Computed values

- KNbTeO6 (P41, tetragonal): r²SCAN modulus of elasticity in shear 83 GPa, E 199 GPa; vs measured: KNbTeO6 (phase not stated): shear modulus = 80.6 GPa (ceramic, 298 K), Young's modulus = 196 GPa (ceramic, 298 K)
- orthorhombic cesium tin bromide (0 1 0) surface (Pnma, orthorhombic): r2SCAN+rVV10 surface energy per unit area 0.18 J/m2
- D88 Zr5Si3: r²SCAN modulus of elasticity in shear 88 GPa, E 217 GPa; vs measured: Young's modulus = 220 GPa
- Ti2CuAl3 (02-21) surface (R-3m, rhombohedral): r²SCAN workfunction 4.20 eV
- Sr2Cu(AsO4)2 (C2/m, monoclinic): r2SCAN+U magnetic moment per atom 0.00 μB per atom
- calcium digermanide (P-3m1, trigonal), Ga in dilute solid solution: r²SCAN ΔH_sol(Ga) -0.47 eV, solution energy of Ga at the solubility limit -0.12 eV, relaxation volume of the Ga solute -0.9 Å³, change in heat of solution ΔH_sol on going from the elemental reference to saturation 0.35 eV
- Ti2Pd2Pt (1 0 0) surface (Cmcm, orthorhombic): r²SCAN surface energy per unit area 2.09 J/m2
- CuCo7(TeO4)(SO4)7 (P1): r2SCAN+U volumetric mass density 4.05 g cm⁻³, decomposition energy (negative if stable) 35 meV atom⁻¹
- Nb5Ge3 (P4mm): r²SCAN (remark: the magnetic order is undecided) magnetic moment per atom 0.03 μB per atom
- ZnBe4Se4S (3 0 -4) surface (P21, monoclinic): r2SCAN+rVV10 surface energy per unit area 0.63 J/m2
- Pr3ErO6 (R-3, rhombohedral), hydrogen interstitial defect: derived from the study of a defect (r2SCAN, against HSE06's band edges), and from the study of self-trapping (r2SCAN, with the carrier's self-interaction removed) reaction energy for replacement of a hole by a proton -1.37 eV
- Ac2Mo3O12 (1 1 0) surface (C2/c, monoclinic): r²SCAN (remark: perhaps lowered by a distortion) surface energy per unit area 0.46 J/m2
- Cu2ZnTiO4 (C2/m, monoclinic): r²SCAN volume 11.5 Å³/atom
- Ac2FeAlO6 (R-3), (01-15) surface: r2SCAN+U surface energy per unit area 1.48 J/m2
- LiAl5Sb4Te2 (C2, monoclinic): r2SCAN+rVV10 magnetic moment per atom 0.00 μB per atom
- Zn3SeS2 (Imm2, orthorhombic): the study of doping limits (r2SCAN, against HSE06's band edges) p-type Fermi level limit above Ev -0.38 eV, n-type Fermi-level pinning position below the conduction band edge 0.05 eV
- PdPt4 (R-3m, rhombohedral): r²SCAN volume 15.2 Å³/atom
- Ti4Al2Po (P4/nmm, tetragonal): r²SCAN modulus of elasticity in shear 44 GPa, E 113 GPa
- Sn5Te6 (R-3m, rhombohedral): r2SCAN+rVV10 formation energy -0.27 eV per atom
- Li13InNb14O28 (P-3), interstitial H: the study of a defect (r2SCAN, against HSE06's band edges) defect formation energy E_f (EF at midgap, most favorable chemical potentials) 2.69 eV
- Co24TaSe50 (P-3m1, trigonal): r2SCAN+rVV10 incompressibility 62 GPa
- SmYO2Br2 (Pmma): DD-r2SCANH (remark: 4f levels left out) DD-r²SCANH direct–fundamental gap difference Eg,dir − Eg 0.00 eV
- AgCu2AsS4 (Pmn21, orthorhombic): HSE calculated bandgap 1.55 eV
- Ag2HgSiSe3S (Cm, monoclinic): the study of doping limits (r2SCAN+rVV10, against HSE06's band edges) n-type Fermi-level pinning position below the conduction band edge 0.35 eV